Simulation summary

Bi₂O₃ [R32, no. 155] by PBE -> calculated bandgap energy 2.36 eV; vs experiment: Bi2O3 (α): band gap = 2.85 eV (indirect)